crystal & symmetry & case & functional & result & measured \\
\hline
CoAsS & P2_13, no. 198 & - & r2SCAN meta-GGA & density 6.41 g/cm³; energy above competing phases 12 meV/atom; cohesive energy 3.97 eV/atom & density = 6330 kg/m³ (cobaltite) \\
GaTi3N4 & Pm-3m, no. 221 & - & r2SCAN meta-GGA & volume 9.6 Å³/atom & - \\
SbS & P-3m1, no. 164 & - & optB86b-vdW & computed band gap 0.00 eV & - \\
CaV3O8 & P21/m & - & r²SCAN+U & bulk modulus 82 GPa & - \\
NbBr4 & C2/m & - & r²SCAN+rVV10 & computed least direct gap 1.07 eV & - \\
Zr4Pt2N & Fd-3m, no. 227 & - & r²SCAN+rVV10 & bulk modulus 188 GPa & - \\
PtTe2 & P-3m1, no. 164 & - & derived from Eliashberg theory (on r²SCAN's linear response, with PBEsol's spin-orbit correction) & thermodynamic critical field at 0 K 0 mT & - \\
calcite-type VBO3 & - & start: r²SCAN+U & G₀W₀@r²SCAN+U & band gap by G0W0 from r2SCAN+U 2.38 eV; least direct gap within one spin by G0W0 from r2SCAN+U 2.44 eV; splitting of the conduction edge between the spins by G0W0 from r2SCAN+U 1.20 eV; splitting of the valence edge between the spins by G0W0 from r2SCAN+U 2.59 eV & - \\